Simulation summary

We ran isotropic Eliashberg theory in PBEsol on La3Y2C (P63/mmc) and found that its superconducting T_c within the isotropic approximation to Eliashberg theory is 3.3 K.
We ran isotropic Eliashberg theory in PBEsol on Ba₂SrCa (Fm-3m, no. 225) and found that its superconducting T_c within the isotropic approximation to Eliashberg theory is 0.0 K.
We ran isotropic Eliashberg theory in PBEsol on ScMoC₂ (P6₃/mmc, no. 194) and found that its superconducting T_c within the isotropic approximation to Eliashberg theory is 40.7 K.
When Co2AsTe2 (P63/mmc) is calculated with isotropic Eliashberg theory in r2SCAN, the superconducting T_c within the isotropic approximation to Eliashberg theory is 0.5 K.
When Ba2PdCd (Amm2) is calculated with isotropic Eliashberg theory in PBEsol, the superconducting T_c within the isotropic approximation to Eliashberg theory is 0.1 K.
When RaSr2Ca (P4/mmm) is calculated with isotropic Eliashberg theory in PBEsol, the superconducting T_c within the isotropic approximation to Eliashberg theory is 0.0 K.
When CsCl-type ScCu is calculated with isotropic Eliashberg theory in PBEsol, the superconducting T_c within the isotropic approximation to Eliashberg theory is 0.4 K. As measured, it has a superconducting temperature of 0.47 K (CsCl type).
We ran isotropic Eliashberg theory in r2SCAN on LaAg₂Si₂ (I4/mmm, no. 139) and found that its superconducting T_c within the isotropic approximation to Eliashberg theory is 0.0 K.
When PdAl₂ (Fm-3m, no. 225) is calculated with isotropic Eliashberg theory in PBEsol, the superconducting T_c within the isotropic approximation to Eliashberg theory is 0.2 K.
When BaAg₂Tl (Pmma, no. 51) is calculated with isotropic Eliashberg theory in PBEsol, the superconducting T_c within the isotropic approximation to Eliashberg theory is 0.6 K.
We ran isotropic Eliashberg theory in r2SCAN on ErRu₃C (Pm-3m, no. 221) and found that its superconducting T_c within the isotropic approximation to Eliashberg theory is 0.0 K.
We ran isotropic Eliashberg theory in PBEsol on SrPaN₂ (P6₃/mmc, no. 194) and found that its superconducting T_c within the isotropic approximation to Eliashberg theory is 0.0 K.
We ran isotropic Eliashberg theory in PBEsol on LaAg₃Al₂ (P6/mmm, no. 191) and found that its superconducting T_c within the isotropic approximation to Eliashberg theory is 1.6 K.
When Mo2PH (P63/mmc) is calculated with isotropic Eliashberg theory in PBEsol, the superconducting T_c within the isotropic approximation to Eliashberg theory is 0.0 K.
We ran isotropic Eliashberg theory in PBEsol on CuS (copper(II) sulphide) (Cm, no. 8) and found that its superconducting T_c within the isotropic approximation to Eliashberg theory is 0.0 K. Measurements on CuS (CuS type (hexagonal), P63/mmc) find a superconducting temperature of 1.62 K.
When Pd₂Bi₂Sb (R3m, no. 160) is calculated with isotropic Eliashberg theory in PBEsol, the superconducting T_c within the isotropic approximation to Eliashberg theory is 2.0 K.
When LaLuZn₂ (Fm-3m, no. 225) is calculated with isotropic Eliashberg theory in PBEsol, the superconducting T_c within the isotropic approximation to Eliashberg theory is 6.2 K.
When PdAsSe (P213) is calculated with isotropic Eliashberg theory in PBEsol, the superconducting T_c within the isotropic approximation to Eliashberg theory is 0.9 K.
We ran isotropic Eliashberg theory in PBEsol on Zr6OsBi2 (P-62m) and found that its superconducting T_c within the isotropic approximation to Eliashberg theory is 5.8 K.
When NbBe2 (Fd-3m) is calculated with isotropic Eliashberg theory in PBEsol, the superconducting T_c within the isotropic approximation to Eliashberg theory is 0.0 K. In experiments on it, the superconducting temperature is 2.15 K (cubic).
We ran isotropic Eliashberg theory in PBEsol on ZrBe₂ (P6₃/mmc, no. 194) and found that its superconducting T_c within the isotropic approximation to Eliashberg theory is 0.0 K.
When SrPtN (P4₂/mmc, no. 131) is calculated with isotropic Eliashberg theory in PBEsol, the superconducting T_c within the isotropic approximation to Eliashberg theory is 0.0 K.
When TiMo₂AlC₂ (P6₃/mmc, no. 194) is calculated with isotropic Eliashberg theory in PBEsol, the superconducting T_c within the isotropic approximation to Eliashberg theory is 1.4 K.
We ran isotropic Eliashberg theory in PBEsol on NbS (niobium(II) sulfide) (I4₁md, no. 109) and found that its superconducting T_c within the isotropic approximation to Eliashberg theory is 5.5 K.
When Y₂RhAg (P4/mmm, no. 123) is calculated with isotropic Eliashberg theory in PBEsol, the superconducting T_c within the isotropic approximation to Eliashberg theory is 0.0 K.
We ran isotropic Eliashberg theory in r2SCAN on ThRh2Ge2 (I4/mmm) and found that its superconducting T_c within the isotropic approximation to Eliashberg theory is 1.1 K.
When Ti₂CN (I4₁/amd, no. 141) is calculated with isotropic Eliashberg theory in PBEsol, the superconducting T_c within the isotropic approximation to Eliashberg theory is 0.7 K.
When Th₃Be₂Si₃H (P-62m, no. 189) is calculated with isotropic Eliashberg theory in PBEsol, the superconducting T_c within the isotropic approximation to Eliashberg theory is 0.0 K.
We ran isotropic Eliashberg theory in PBEsol on YTe₂ (P4/nmm, no. 129) and found that its superconducting T_c within the isotropic approximation to Eliashberg theory is 0.4 K.
When Mg4Rh2H11 (P4mm) is calculated with isotropic Eliashberg theory in PBEsol, the superconducting T_c within the isotropic approximation to Eliashberg theory is 9.3 K.
When Li4TiAl2 (I4/mmm) is calculated with isotropic Eliashberg theory in PBEsol, the superconducting T_c within the isotropic approximation to Eliashberg theory is 0.0 K.
We ran isotropic Eliashberg theory in PBEsol on CaIrSn₂ (Cmcm, no. 63) and found that its superconducting T_c within the isotropic approximation to Eliashberg theory is 0.0 K.